Computed values

Compound, Symmetry, System, Method, Remark, Result
NdPS, Pnma, "(101) surface plane, top layer Nd, then Nd and S", r²SCAN, -, outer atoms move out from slab middle (Nd) -0.32 Å
Ga2P4Sr3, C2/c, "(110) surface plane, top layer Sr, then P, from the bulk band edges", HSE06, -, ionization energy 3.29 eV
Bi2MgO5, Pbca, -, r2SCAN with HSE06 band edges, -, p type limit above valence band 0.64 eV; n type limit below conduction band -0.38 eV
Mg2CdZnO4, I-42m, "O vacancy, in the growth that favours it most", r2SCAN with HSE06 band edges, further charges may be stable, formation energy with Fermi level in mid gap 1.54 eV
AsGaSZn, R3m, Ga monovacancy, r2SCAN with HSE06 band edges, further charges may be stable, zero phonon line (electron capture at charge +1) 0.98 eV; relaxation energy (electron capture at charge +1) 0.76 eV; mean phonon energy (electron capture at charge +1) 14 meV; lower bound on the Huang Rhys factor (electron capture at charge +1) 54.4; classical barrier to nonradiative capture (electron capture at charge +1) 0.01 eV
Ir3Y5, P4/ncc, "(100) surface plane, top layer Y, then Ir", r²SCAN, -, surface energy 1.30 J/m2
BaHf2O6Sr, I-42m, "(101) surface plane, top layer a half-occupied layer of BaO, then O", r²SCAN, -, surface energy 1.66 J/m2
ZnBe3Te4, P-43m, "(110) surface, ending in ZnBeTe2 over Be2Te2, from the bulk band edges", HSE06, -, electron affinity 2.88 eV